PBEsol run on FeNi₅P (iron nickel phosphide) in P4/mmm, substitutional Ru impurity at the Fe site, 1 out of 4 finished: substitution energy = 1.08 eV